CCSD(T)//ωB97X-D3(BJ) gives the gas-phase dissociation Ge(allyl)Me3 → Ge(allyl)Me2 + CH3 (remark: not checked against measurements) a bond strength (BDE, 0 K) of 3.45 eV.
B2GP-PLYP-D3(BJ)//ωB97X-D3(BJ) gives the gas-phase dissociation P(SiMe3)Cl2 → PCl2 + SiMe3 (remark: not checked against measurements) a bond strength (BDE, 0 K) of 2.90 eV.
CCSD(T)//ωB97X-D3(BJ) gives the gas-phase dissociation BMe3(SMe2) → BMe3 + Me2S (remark: not checked against measurements) a bond strength (BDE, 0 K) of 0.33 eV.
ωB97M-V//ωB97X-D3(BJ) gives the gas-phase dissociation SeH(NiPr2) → SeH + NiPr2 (remark: not checked against measurements) a bond strength (BDE, 0 K) of 1.90 eV.
B2GP-PLYP-D3(BJ)//ωB97X-D3(BJ) gives the gas-phase dissociation CoCp(CO)(NCMe) → CoCp(NCMe) + CO (NCMe: acetonitrile) (remark: not checked against measurements; the double hybrid and the other functionals disagree; a ground state's spin is unsure; spin-contaminated) a bond strength (BDE, 0 K) of 2.43 eV.
ωB97M-V//ωB97X-D3(BJ) predicts that the gas-phase dissociation ScCl2(NMe2) → ScCl2 + NMe2 (remark: not checked against measurements; unsure, as CCSD(T) disagrees) has a bond strength (BDE, 0 K) of 3.82 eV.
B2GP-PLYP-D3(BJ)//ωB97X-D3(BJ) predicts that the gas-phase dissociation Ni(dmae)2 → Ni(dmae) + dmae (dmae: 2-dimethylaminoethoxo) (remark: not checked against measurements; the double hybrid and the other functionals disagree; spin-contaminated; an electronic state is unsure) has a bond strength (BDE, 0 K) of 5.32 eV.
ωB97M-V//ωB97X-D3(BJ) predicts that the gas-phase dissociation YEt2(OH) → YEt2 + OH (remark: not checked against measurements) has a bond strength (BDE, 0 K) of 5.61 eV.
PBE0-D3(BJ)//ωB97X-D3(BJ) predicts that dissociation of bis(trimethylsilyl)amide from GaH₂(hmds) in the gas phase (hmds: bis(trimethylsilyl)amido) (remark: not checked against measurements) has a bond strength (BDE, 0 K) of 3.97 eV.
B2GP-PLYP-D3(BJ)//ωB97X-D3(BJ) predicts that vapor-phase Mn(CF₃)(CO)₅ splitting into neutral Mn(CF₃)(CO)₄ and CO fragments (remark: not checked against measurements) has a bond strength (BDE, 0 K) of 1.79 eV.
ωB97M-V//ωB97X-D3(BJ) predicts that the gas-phase dissociation Cr(CO)5(CNMe) → Cr(CO)5 + CNMe (CNMe: methyl isocyanide) (remark: not checked against measurements) has a bond strength (BDE, 0 K) of 1.80 eV.